DFT results

Compound	Symmetry	Theory	Volume [Å³ per atom]
CuIrN4	Cmmm	r2SCAN+rVV10	10.1